Computed values

Formula; Space group; Case; Functional; Electron affinity (EA) [eV]
(11-20) Zn2HgCd2Se5 surface; No. 160; 8.3 Å thick film; r2SCAN meta-GGA; 4.25